Simulation summary

Calculations on Hg2Al (Cmmm) with r²SCAN yield a heat of formation of 0.23 eV atom⁻¹.
Calculations on CaTlSeBr (R3m) with r2SCAN+rVV10 yield a heat of formation of -1.69 eV atom⁻¹.
Calculations on Mo3WTe8 (P-6m2) with rev-vdW-DF2 yield a heat of formation of -0.14 eV atom⁻¹.
With GAM, we obtain for Y6Pd2LiZn3 (I4mm) a heat of formation of -0.34 eV atom⁻¹.